PBEsol ΔSCF on r²SCAN+rVV10 geometries run on α-cristobalite SiO2(101) with 4.9 single silanols per nm², C atom (bonded to 3 H and C; one of 3 alike) of intact adsorbed AlEt3, coverage 0.61 per nm² (remark: not checked against measurements) finished: shift in carbon 1s binding energy from that of carbon bonded to 3 H and one C in the gas-phase AlEt3 monomer = -0.95 eV